Simulation summary

Task: estimate the hybrid DFT (HSE06) result for C_Si with additional H in the near-interface region of SiO₂/4H-SiC(112̄0) (2.3 Å into the 4H-SiC from interface 1) (remark: one site in one model; its depth differs with its charge; not checked against measurements).
Answer: Eb (positive = bound) vs. H_i at 6.8 Å depth in 4H-SiC, EF = E_VBM of 4H-SiC 1.61 eV